| Compound | System | Functional | Remark | Result |
|---|---|---|---|---|
| otherwise H-passivated Si(001)-(2×1) surface | band of the symmetric Si-H stretch of SiH2 bonded to Cl and Sn (one mode per cell) at the reacting site after the step SiH2Cl2(g) → SiH2Cl* + Cl* (at the two atoms of one dimer (bare Si and bare Sn)), 2.4 nm² cell | PBEsol | the product may have lower forms | d_avg of the bonds involved in the stretching mode 1.498 Å |
| low-cristobalite SiO₂(101) (single-silanol coverage: 4.9 nm⁻²) | band of the O-H stretch of weakly hydrogen-bonded OH bonded to Si (4 modes per cell), 1.6 nm² cell | rev-vdW-DF2 | - | d_avg of the bonds involved in the stretching mode 0.981 Å |
| hydroxylated α-Al₂O₃(0001) surface with 15.3 bridging OH groups per nm² | band of the O-H stretch of hydrogen-bonded OH bonded to two Al (one mode per cell) at the reacting site after the step O-HfCl3* + H2O → O-HfCl2(OH)* + HCl (earlier: HfCl4 binds at O-H and loses Cl as HCl), 1.4 nm² cell | rev-vdW-DF2 | the product may have lower forms | d_avg of the bonds involved in the stretching mode 0.979 Å |
| NH₂/H-terminated AlN(101̄0) (one NH₂ on each surface Al, one H on each surface N) | band of the Al-N stretch of NH2 bonded to Al and Hf (one mode per cell) at the reacting site after the step N-H* + HfCl4 → N-HfCl3* + HCl, 0.9 nm² cell | rev-vdW-DF2 | the product may have lower forms | d_avg of the bonds involved in the stretching mode 1.915 Å |
| β-Si₃N₄(0001) covered with NH₂ (6.0 nm⁻²) and NH (6.0 nm⁻²) | band of the antisymmetric Mo-F stretch of F bonded to Mo (mixed with the wag of NH2 bonded to Si; motion of the slab's own bonds; 5 modes per cell) at the reacting site before the step N-MoF5* + N2H4 → N-MoF4(NHNH2)* + HF (earlier: MoF6 binds at N-H and loses F as HF; one surface proton had also moved), 1.5 nm² cell | r2SCAN+rVV10 | - | d_avg of the bonds involved in the stretching mode 1.901 Å; k∥ (Cartesian, interatomic, along the bond) 16.9 eV/Å² |
| OH/H₂O-terminated GaN(0001) (3:1 ratio, all surface Ga atoms capped) | band of the O-H stretch of hydrogen-bonded OH2 bonded to Ga (the 5th highest in wavenumber of 5 such; one mode per cell), 1.0 nm² cell | r2SCAN+rVV10 | the slab has an unscreened polarization field | d_avg of the bonds involved in the stretching mode 1.026 Å; k∥ (Cartesian, interatomic, along the bond) 25.8 eV/Å²; length of the H···O hydrogen bond 1.61 Å |
| bare monoclinic HfO2(-111) | band of the symmetric C-H stretch of CH3 bonded to N (one mode per cell) at the reacting site after the step SiMe3(NMe2) → SiMe3* + NMe2*, 1.3 nm² cell | PBEsol | the product may have lower forms | d_avg of the bonds involved in the stretching mode 1.109 Å |
| (111) face of germanium with one hydrogen atom chemisorbed on each outermost atom | band of the Ge-H stretch of GeH bonded to three Ge (one mode per cell) at the reacting site before the step Ge-H* + HfCl4 → Ge-HfCl3* + HCl, 1.2 nm² cell | r2SCAN+rVV10 | - | d_avg of the bonds involved in the stretching mode 1.545 Å; k∥ (Cartesian, interatomic, along the bond) 14.8 eV/Å² |